Computed values

[r2SCAN ΔSCF on r2SCAN+rVV10 geometries] a-SiO₂ with CH₃ bonded to surface Si at 4.1 groups/nm², C atom (in a molecule with no bond to the surface; bonded to 3 H and C; one of 4 alike) of intact adsorbed Hf(NEtMe)4, areal coverage of 0.69 per square nanometer (remark: not checked against measurements; one small patch, and a learned potential made the glass): initial-state term of the C 1s core-level shift versus C with 3 H and C neighbours in Hf(NEtMe)4 vapour = -0.22 eV
[r2SCAN ΔSCF on r2SCAN+rVV10 geometries] pristine Mo(110), C atom (in CH3Al; bonded to 3 H and Al) of reacted AlMeCl2 (split into CH3Al (on Mo) and 2 × Cl (on Mo)), areal coverage of 0.89 per square nanometer (remark: not checked against measurements; other products may be lower): initial-state part of the C 1s shift (relative to C bonded to 3 H and Al in gaseous AlMeCl2, after adding the adsorbate-free surface's work function) = -0.30 eV
[r2SCAN ΔSCF on r2SCAN+rVV10 geometries] TiN(111) with a mixed O/OH termination (O:OH = 2:1) filling all sites of the next N layer, C atom (in C12H35HfN4; bonded to 3 H and C; one of 4 alike) of reacted Hf(NEtMe)4 (turned into C12H35HfN4 (with H3 from the slab, on O)), areal coverage of 0.62 per square nanometer (remark: not checked against measurements; an idealized termination; other products may be lower): initial-state part of the C 1s shift (relative to C bonded to 3 H and C in gaseous Hf(NEtMe)4, after adding the adsorbate-free surface's work function) = 1.17 eV
[r2SCAN ΔSCF on r2SCAN+rVV10 geometries] clean InP(110) slab, C atom (bonded to H and 2 O) of intact adsorbed HCOOH, areal coverage of 0.68 per square nanometer (remark: not checked against measurements): ΔE_IS(C 1s) relative to C bonded to H and 2 O in gaseous HCOOH = 1.19 eV
[r2SCAN ΔSCF on r2SCAN+rVV10 geometries] F-terminated Si(100)-(2×1) (one F per dimer atom), C atom (in CO2; bonded to 2 O, and to Si of the surface) of reacted CO2 (inserted into a surface Si-Si bond), areal coverage of 0.85 per square nanometer (remark: not checked against measurements; other products may be lower): C 1s BE shift, initial-state part (reference: C bonded to 2 O in gas-phase CO₂) = -0.02 eV
[r2SCAN ΔSCF on r2SCAN+rVV10 geometries] Ru(0001), with a full layer of H in fcc hollows, C atom (in a molecule with no bond to the surface; bonded to 3 C and Ru; one of 2 alike) of intact adsorbed Ru(EtCp)2, coverage 0.99 per nm² (remark: not checked against measurements): initial-state part of the C 1s shift (relative to C bonded to 3 C and Ru in gaseous Ru(EtCp)2, after adding the adsorbate-free surface's work function) = 0.37 eV
[r2SCAN ΔSCF on r2SCAN+rVV10 geometries] hydroxylated h-La₂O₃(0001) with 10.0 OH nm⁻², C atom (bonded to H, N and C; one of 2 alike) of intact adsorbed pyridine, areal coverage of 0.83 per square nanometer (remark: not checked against measurements; one of several forms of this termination; the surface is metastable, as it has a lower form): initial-state part of the C 1s shift (relative to C bonded to H, N and C in gaseous pyridine) = 0.13 eV
[r2SCAN ΔSCF on r2SCAN+rVV10 geometries] bare β-Si3N4(10-10), C atom (bonded to 3 H, and to Si of the surface) of intact adsorbed GaMe3, coverage 0.76 per nm² (remark: not checked against measurements; partly dissociated, with a bond stretched by over 18%; at best metastable, as a reacted form is lower): ΔE_IS(C 1s) vs. C bonded to 3 H and Ga in gaseous GaMe3 = 3.37 eV